reaction Ru(tmm)(CO)3* + O* → Ru(tmm)(CO)2* + CO2* on Ru(10-15) precovered with 8.9 O per nm², 1.69 nm² cell, tmm: trimethylenemethane by optB88-vdW//rev-vdW-DF2 (remark: the same calculation in rev-vdW-DF2 missed its lab check on clean surfaces' barriers; the layer rearranges into a higher form than its reference, and a lower one may exist; an adsorbed state may be short-lived; the layer rearranges into a lower form than its reference; the layer has a lower arrangement that the search missed; the barrier may be far too high, as the path may not begin at the reactant's lowest pose; the search may have missed a lower arrangement of the layer; the barrier may be too low, as DFT didn't follow the whole path; DFT didn't follow the whole path) => activation barrier from the separately adsorbed reactants 1.61 eV
surface reaction cod* + O* → cyclo[CCH$_2$CH$_2$CHCHCH$_2$CH$_2$CH]* + OH* on the (100) facet of Ir, cod: 1,5-cyclooctadiene by rev-vdW-DF2 (remark: this method missed its lab check) => activation barrier from the separately adsorbed reactants 0.75 eV